## Co3 Er1 Si2 (Imma, #74), compare: mixture
RPBE against the same mixture relaxed again results
ΔE_RPBE vs. competing-phase mixture: -26 meV atom⁻¹